Simulation summary

Task: estimate the r2SCAN ΔSCF on r2SCAN+rVV10 geometries result for a C atom (bonded to 3 H and C) of intact adsorbed EtOH on bare amorphous InGaZnO4 (coverage 0.86 per nm²) (remark: not checked against measurements; one small patch, and a learned potential made the glass).
Answer: core-level C 1s binding-energy shift (relative to C bonded to 3 H and C in gaseous EtOH) 0.11 eV, initial-state part of the C 1s shift (relative to C bonded to 3 H and C in gaseous EtOH) 1.32 eV and final-state (screening) part of the C 1s shift (relative to C bonded to 3 H and C in gaseous EtOH) -1.21 eV